Simulation summary

| Compound | System | Functional | Remark | Result |
|---|---|---|---|---|
| CsCl-type RuSi(110) / 4 atomic planes of hcp Ru(0001) / CsCl-type RuSi(110) junction | listed from the bottom up, matched at 8:15:8 surface cells, strained by up to 1.1%, close-packed rows parallel | r2SCAN | an idealized interface | interlayer spacing (between the lower RuSi and the Ru) 2.20 Å; minimum Si-Ru distance between the bottom RuSi layer and the Ru layer 2.43 angstrom; shortest Ru-Ru distance (between the lower RuSi and the Ru) 2.66 Å |
| the bcc W(110) / 1 atomic plane of rock-salt TiN(001) / bcc W(110) junction | listed from the bottom up, matched at 15:12:15 surface cells, strained by up to 2.2%, each crystal's close-packed rows turned from the last one's by 8° then 8° | r2SCAN | an idealized interface; a layer is distorted or partly rebuilt; a lower structure may exist | interlayer separation, lower tungsten to TiN 2.40 angstrom; d$_{min}$(W-N) between the bottom W and the TiN 2.04 angstrom; d$_{min}$(W-Ti) between the bottom W and the TiN 2.69 angstrom |
| bcc-Mo(110)/B1-TiN(001)/bcc-Mo(110) trilayer with 4 atomic layers of TiN | listed from the bottom up, matched at 7:5:7 surface cells, strained by up to 2.6%, each crystal's close-packed rows turned from the last one's by 9° then 9° | r2SCAN | an idealized interface | interfacial interlayer distance at the upper TiN/Mo interface 2.13 angstrom; d$_{min}$(N-Mo) between the TiN and the top Mo 2.12 angstrom; d$_{min}$(Ti-Mo) between the TiN and the top Mo 2.55 angstrom |
| junction with 4 monolayers of bcc W(110) between two fcc Rh(111) electrodes | listed from the bottom up, matched at 6:5:6 surface cells, strained by up to 2.6%, each crystal's close-packed rows turned from the last one's by 19° then 19°, the two leads twinned | r2SCAN | an idealized interface | out-of-plane separation Δz between adjacent W and upper Rh layers 2.24 angstrom; minimum W–Rh distance between the W and the top Rh 2.44 angstrom |
| the CsCl-type NiAl(110) / 4 atomic planes of bcc Mo(110) / CsCl-type NiAl(110) junction | listed from the bottom up, matched at 4:6:4 surface cells, strained by up to 2.5%, each crystal's close-packed rows turned from the last one's by 16° then 16° | r2SCAN | an idealized interface | interlayer spacing (between the Mo and the upper NiAl) 2.29 Å; smallest nearest-neighbour Mo–Al separation between molybdenum and the upper NiAl crystal 2.69 angstrom; smallest nearest-neighbour Mo–Ni separation between molybdenum and the upper NiAl crystal 2.59 angstrom |
| fcc Cu(111) / 4 atomic planes of Mo2N (fcc metal with ordered N in half of its octahedral holes)(001) / fcc Cu(111) junction | listed from the bottom up, matched at 10:3:10 surface cells, strained by up to 2%, each crystal's close-packed rows turned from the last one's by 14° then 14°, the two leads twinned | r2SCAN | an idealized interface | interlayer separation, lower copper to Mo$_2$N 2.33 angstrom; d$_{min}$(Cu-N) between the bottom Cu and the Mo$_2$N 2.20 angstrom; d$_{min}$(Cu-Mo) between the bottom Cu and the Mo$_2$N 2.59 angstrom |
| the hcp Ru(0001) / Si-terminated fluorite NiSi2(111) junction | listed from the bottom up, matched at 13:7 surface cells, strained by up to 1.7%, each crystal's close-packed rows turned from the last one's by 5° | r2SCAN | an idealized interface | interface interlayer spacing, Ru below, NiSi$_2$ above 1.89 angstrom; minimum Ru–Si distance across the lower Ru/upper NiSi$_2$ interface 2.26 angstrom; minimum Ru–Ni distance across the lower Ru/upper NiSi$_2$ interface 2.77 angstrom |
| hcp Ru(0001) / 7 atomic planes of N-terminated rock-salt TiN(111) / CsCl-type RuAl(110) junction | listed from the bottom up, matched at 12:10:6 surface cells, strained by up to 3.8%, each crystal's close-packed rows turned from the last one's by 27° then 21° | r2SCAN | an idealized interface | interlayer separation d (TiN/upper RuAl) 1.64 angstrom; min. N-Al interatomic distance, TiN/RuAl (top interface) 1.90 angstrom; min. N-Ru interatomic distance, TiN/RuAl (top interface) 1.93 angstrom; min. Ti-Al interatomic distance, TiN/RuAl (top interface) 2.82 angstrom; min. Ti-Ru interatomic distance, TiN/RuAl (top interface) 2.67 angstrom |
| the Ir2Si-terminated MnP-type IrSi(101) / 4 atomic planes of hcp Ru(0001) / Ir2Si-terminated MnP-type IrSi(101) junction | listed from the bottom up, matched at 3:12:3 surface cells, strained by up to 2.8%, close-packed rows parallel, the two leads aligned | r2SCAN | an idealized interface; a lower structure may exist | interlayer spacing (between the Ru and the upper IrSi) 2.21 Å; smallest nearest-neighbour Ru–Si separation between ruthenium and the upper IrSi crystal 2.35 angstrom; smallest nearest-neighbour Ru–Ir separation between ruthenium and the upper IrSi crystal 2.54 angstrom |
| the CsCl-type RhAl(110) / 7 atomic planes of Ta-terminated rock-salt TaN(111) / CsCl-type RhAl(110) junction | listed from the bottom up, matched at 8:12:8 surface cells, strained by up to 2.9%, each crystal's close-packed rows turned from the last one's by 7° then 7° | r2SCAN | an idealized interface; a layer is distorted or partly rebuilt | interface distance d$_{int}$ between TaN and the bottom RhAl 2.37 angstrom; d$_{min}$(Al-N) between the bottom RhAl and the TaN 3.77 angstrom; d$_{min}$(Al-Ta) between the bottom RhAl and the TaN 2.69 angstrom; d$_{min}$(Rh-N) between the bottom RhAl and the TaN 3.52 angstrom; d$_{min}$(Rh-Ta) between the bottom RhAl and the TaN 2.53 angstrom |
| MoSi$_2$/TaN/MoSi$_2$ heterostructure with C11b (110) leads and a rocksalt (111) spacer that is Ta-terminated and 11 atomic planes thick | listed from the bottom up, matched at 3:7:3 surface cells, strained by up to 3.3%, each crystal's close-packed rows turned from the last one's by 19° then 19° | r2SCAN | an idealized interface; a lower structure may exist | interlayer separation d (TaN/upper MoSi$_2$) 2.33 angstrom; min. N-Si interatomic distance, TaN/MoSi$_2$ (top interface) 3.67 angstrom; min. N-Mo interatomic distance, TaN/MoSi$_2$ (top interface) 3.76 angstrom; min. Ta-Si interatomic distance, TaN/MoSi$_2$ (top interface) 2.48 angstrom; min. Ta-Mo interatomic distance, TaN/MoSi$_2$ (top interface) 2.65 angstrom |
| junction with 4 monolayers of bcc Ta(110) between two fcc Al(111) electrodes | listed from the bottom up, matched at 6:5:6 surface cells, strained by up to 3.1%, each crystal's close-packed rows turned from the last one's by 19° then 19°, the two leads twinned | r2SCAN | an idealized interface | d$_{interlayer}$ (bottom Al/Ta) 2.15 angstrom; minimum Al-Ta distance between the bottom Al layer and the Ta layer 2.72 angstrom |
| bcc Mo(110) / one sheet of graphene / fcc Cu(111) junction | listed from the bottom up, matched at 7:9:9 surface cells, strained by up to 2.4%, each crystal's close-packed rows turned from the last one's by 6° then 0°, taking the sheet's zigzag rows | r2SCAN+rVV10 | an idealized interface | interlayer spacing (between the graphene and the upper Cu) 2.90 Å; shortest C-Cu distance (between the graphene and the upper Cu) 2.21 Å |
| N-terminated rock-salt TaN(111) / bcc W(110) junction | listed from the bottom up, matched at 5:6 surface cells, strained by up to 1%, each crystal's close-packed rows turned from the last one's by 19° | r2SCAN | an idealized interface | interlayer spacing (between the lower TaN and the upper W) 1.73 Å; d$_{min}$(N–W) across the lower TaN/upper W interface 2.04 angstrom; d$_{min}$(Ta–W) across the lower TaN/upper W interface 2.76 angstrom |
| the fcc Cu(001) / 4 atomic planes of rock-salt TiN(001) / fcc Cu(001) junction | listed from the bottom up, matched at 13:10:13 surface cells, strained by up to 2.4%, each crystal's close-packed rows turned from the last one's by 15° then 15° | r2SCAN | an idealized interface | interlayer separation, lower copper to TiN 2.24 angstrom; d$_{min}$(Cu-N) between the bottom Cu and the TiN 2.05 angstrom; d$_{min}$(Cu-Ti) between the bottom Cu and the TiN 2.64 angstrom |
| fcc Rh(111)/Ta-terminated NaCl-type TaN(111) (3 atomic layers)/fcc Rh(111) stack | listed from the bottom up, matched at 4:3:4 surface cells, strained by up to 0.1%, each crystal's close-packed rows turned from the last one's by 30° then 30°, the two leads twinned | r2SCAN | an idealized interface | interlayer separation, lower rhodium to TaN 2.16 angstrom; d$_{min}$(Rh-N) between the bottom Rh and the TaN 3.51 angstrom; d$_{min}$(Rh-Ta) between the bottom Rh and the TaN 2.41 angstrom |